{"formula": "HfGaAl2", "sg": "Fmmm", "xc": "vdW-DF2", "near-Fermi-level density of states (DOS, window half-width ≈ 0.4 eV) [states/eV per atom]": 0.311}
{"formula": "Sc3Ir2Sn", "sg": "P4/mmm", "xc": "PBEsol", "near-Fermi-level density of states (DOS, window half-width ≈ 0.4 eV) [states/eV per atom]": 0.448}
{"formula": "YTiB4", "sg": "Pmmm", "xc": "PBEsol", "near-Fermi-level density of states (DOS, window half-width ≈ 0.4 eV) [states/eV per atom]": 0.245, "Hill-averaged shear modulus GH [GPa]": 187.6, "VRH Young's modulus [GPa]": 432.0, "highest phonon frequency at q = 0 for the cell used in the calculation [cm-1]": 902.4, "excess enthalpy over a mechanical mixture of P6/mmm YB2 and P6/mmm TiB2 [meV/atom]": 96.31, "Poisson's ratio (Voigt–Reuss–Hill average)": 0.152}
{"formula": "AlSe", "sg": "Immm", "xc": "AM05", "near-Fermi-level density of states (DOS, window half-width ≈ 0.4 eV) [states/eV per atom]": 0.417}
{"formula": "YSc5N4", "sg": "C2/m", "xc": "PBEsol", "near-Fermi-level density of states (DOS, window half-width ≈ 0.4 eV) [states/eV per atom]": 0.364, "Hill-averaged shear modulus GH [GPa]": 76.01, "VRH Young's modulus [GPa]": 189.2, "highest phonon frequency at q = 0 for the cell used in the calculation [cm-1]": 562.0, "excess enthalpy over a mechanical mixture of P-3m1 Sc3N2 and P-3m1 Y3N2 [meV/atom]": 33.70, "Poisson's ratio (Voigt–Reuss–Hill average)": 0.244}
{"formula": "TiSe", "sg": "P4/mmm", "xc": "r2SCAN", "near-Fermi-level density of states (DOS, window half-width ≈ 0.4 eV) [states/eV per atom]": 0.531, "Hill-averaged shear modulus GH [GPa]": 101.6, "VRH Young's modulus [GPa]": 239.2, "highest phonon frequency at q = 0 for the cell used in the calculation [cm-1]": 208.8, "Poisson's ratio (Voigt–Reuss–Hill average)": 0.177, "longitudinal acoustic velocity (polycrystalline average) [km s⁻¹]": 6.353}
{"formula": "AsSe", "sg": "R-3m", "xc": "optB88-vdW", "near-Fermi-level density of states (DOS, window half-width ≈ 0.4 eV) [states/eV per atom]": 0.643, "highest phonon frequency at q = 0 for the cell used in the calculation [cm-1]": 166.1}
{"formula": "ordered SrAg3Al0.5Ga1.5", "sg": "P-6m2", "xc": "r2SCAN", "remark": "doubtful", "near-Fermi-level density of states (DOS, window half-width ≈ 0.4 eV) [states/eV per atom]": 0.412}
{"formula": "Mg2AgHg3", "sg": "R-3m", "xc": "BEEF-vdW", "near-Fermi-level density of states (DOS, window half-width ≈ 0.4 eV) [states/eV per atom]": 0.390, "highest phonon frequency at q = 0 for the cell used in the calculation [cm-1]": 176.2}
{"formula": "YAgZn", "sg": "P-6m2", "case": "at the lattice parameters of YAgAl", "xc": "rSCAN", "near-Fermi-level density of states (DOS, window half-width ≈ 0.4 eV) [states/eV per atom]": 0.688}
{"formula": "RuCoNiAl3", "sg": "P4mm", "xc": "PBEsol", "near-Fermi-level density of states (DOS, window half-width ≈ 0.4 eV) [states/eV per atom]": 0.446, "highest phonon frequency at q = 0 for the cell used in the calculation [cm-1]": 394.6}
{"formula": "HfNbSn2S4Se4", "sg": "P-1", "xc": "r2SCAN+D3(BJ)", "near-Fermi-level density of states (DOS, window half-width ≈ 0.4 eV) [states/eV per atom]": 0.233, "highest phonon frequency at q = 0 for the cell used in the calculation [cm-1]": 304.9}
{"formula": "Au4Ca4Bi3Sb", "sg": "P-43m", "xc": "PBEsol", "near-Fermi-level density of states (DOS, window half-width ≈ 0.4 eV) [states/eV per atom]": 0.132, "Hill-averaged shear modulus GH [GPa]": 28.89, "VRH Young's modulus [GPa]": 74.84, "highest phonon frequency at q = 0 for the cell used in the calculation [cm-1]": 194.2, "excess enthalpy over a mechanical mixture of F-43m AuCaBi and F-43m AuCaSb [meV/atom]": 1.912, "Poisson's ratio (Voigt–Reuss–Hill average)": 0.295}
{"formula": "WTiMo2Te8", "sg": "Pmm2", "case": "2 GPa", "xc": "HSE03+SOC", "near-Fermi-level density of states (DOS, window half-width ≈ 0.4 eV) [states/eV per atom]": 0.321}
{"formula": "CSi3", "sg": "Pmmn", "xc": "HSE06", "near-Fermi-level density of states (DOS, window half-width ≈ 0.4 eV) [states/eV per atom]": 0.035, "highest phonon frequency at q = 0 for the cell used in the calculation [cm-1]": 825.7}
{"formula": "TiNbRu4Rh2Al4", "sg": "C2/m", "xc": "rev-vdW-DF2", "near-Fermi-level density of states (DOS, window half-width ≈ 0.4 eV) [states/eV per atom]": 0.309, "excess enthalpy over a mechanical mixture of Cmmm TiRu2RhAl2 and Cmmm NbRu2RhAl2 [meV/atom]": -8.821}
{"formula": "TaPdRhAl", "sg": "I4/mmm", "xc": "PBEsol", "near-Fermi-level density of states (DOS, window half-width ≈ 0.4 eV) [states/eV per atom]": 0.433, "Hill-averaged shear modulus GH [GPa]": 106.9, "VRH Young's modulus [GPa]": 276.3, "highest phonon frequency at q = 0 for the cell used in the calculation [cm-1]": 355.0, "excess enthalpy over a mechanical mixture of P4/mmm TaRh2Al and P4/mmm TaPd2Al [meV/atom]": -8.913, "Poisson's ratio (Voigt–Reuss–Hill average)": 0.292}
{"formula": "ordered Sr0.5Ca0.5YAu2Zn2", "sg": "C2/m", "xc": "HISS", "remark": "doubtful: the average over energy may be far from the value at the Fermi level itself, and can even change the other way", "near-Fermi-level density of states (DOS, window half-width ≈ 0.4 eV) [states/eV per atom]": 0.500}
{"formula": "Ru2TiAl3", "sg": "Amm2", "xc": "PBEsol", "remark": "doubtful: it relaxed to a cell whose proportions differ from the given one's by over 8%", "near-Fermi-level density of states (DOS, window half-width ≈ 0.4 eV) [states/eV per atom]": 0.568, "highest phonon frequency at q = 0 for the cell used in the calculation [cm-1]": 403.7, "excess enthalpy over a mechanical mixture of I4/mmm RuAl2 and I4/mmm RuTi2 [meV/atom]": 40.36}
{"formula": "ordered CdPbP0.5Sb1.5", "sg": "C2", "xc": "PBEsol", "near-Fermi-level density of states (DOS, window half-width ≈ 0.4 eV) [states/eV per atom]": 0.182, "highest phonon frequency at q = 0 for the cell used in the calculation [cm-1]": 282.4}
{"formula": "CoNi3Si8", "sg": "Pm-3m", "case": "uniaxial strain ∥ [110]: -2.25%, transverse dimensions constant", "xc": "LDA", "near-Fermi-level density of states (DOS, window half-width ≈ 0.4 eV) [states/eV per atom]": 0.162, "strain energy per atom [meV/atom]": 6.300, "uniaxial stress (+ tensile, − compressive) [GPa]": -7.270}
{"formula": "SrNbO3", "sg": "R-3c", "xc": "TASK", "near-Fermi-level density of states (DOS, window half-width ≈ 0.4 eV) [states/eV per atom]": 0.250}
{"formula": "TiTaMo3", "sg": "Fmm2", "xc": "SCAN", "near-Fermi-level density of states (DOS, window half-width ≈ 0.4 eV) [states/eV per atom]": 0.848}
{"formula": "Ti2PSe2", "sg": "C2/m", "xc": "HSE12s", "near-Fermi-level density of states (DOS, window half-width ≈ 0.4 eV) [states/eV per atom]": 0.305}